DFT results

| crystal | symmetry | theory | remark | energy of mixing from Sr4AsSbBr2 and Ba4AsSbBr2 in the P2/m structure [meV/atom] |
|---|---|---|---|---|
| As1 Ba2 Br2 Sb1 Sr2 | P2/m, #10 | vdW-DF-cx | doubtful: it includes the strain energy of another functional's geometry | 17.85 |